near-interfacial Si-site C in the SiO2/4H-SiC(1-100) system (1.1 Å into the 4H-SiC from interface 1, at a site bonded to 3 C + 1 O) was studied in HISS (remark: one site in one model; a metastable level in HSE06; the same calculation in HSE06 missed its lab check), where its Fermi level above the 4H-SiC VBM at which charge states +1 and 0 have equal formation energy equals 0.17 eV.
Within r2SCAN meta-GGA, an In atom (neighbours O at 2.02, 2.07, 2.08, 2.15 and 2.25 Å; nearest metal In at 3.12 Å) in amorphous phase of In-Ga-Zn-O with 5:1:3 cation stoichiometry (defect-free, melt-quenched sample 2) (remark: not checked against measurements; a learned potential made the glass) is found to have an initial-state contribution to the In 1s binding energy shift from the average over In atoms in the defect-free film of -0.24 eV.
the gas-phase dissociation TiCpH2⁻ → TiCpH⁻ + H was studied in ωB97M-V//ωB97X-D3(BJ) (remark: not checked against measurements; a ground state's spin is unsure), where its fragmentation energy at 0 K equals 3.23 eV.
Ru thermal ALD on Ru(10-15) with Ru(Me-amd)2(CO)2 as the precursor and H2 as the co-reactant (doses: 10 Pa for 2 s then 100 Pa for 10 s, with 5 s purges, Me-amd: N,N'-dimethylacetamidinate) was studied in a mean-field microkinetic model on optB88-vdW//rev-vdW-DF2 (worse than guessing on published processes) (remark: this model missed its lab check; every site acts as a step edge in the model; the precursor already loosens a ligand as it lands; the model has no sink for the precursor's carbon, so any that stays limits growth; self-limited growth; growth that counts as self-limited may still rise with the dose), where its net growth per cycle (GPC) of Ru at 100 °C equals 0.23 atoms/nm².